1. hexagonal KLiTe (P6_3/mmc, No. 194): G0W0 from r²SCAN (with r²SCAN's spin-orbit coupling added) calculated least direct gap by G0W0 with spin-orbit coupling 4.05 eV, calculated excess of the least direct gap over the band gap by G0W0 with spin-orbit coupling 0.00 eV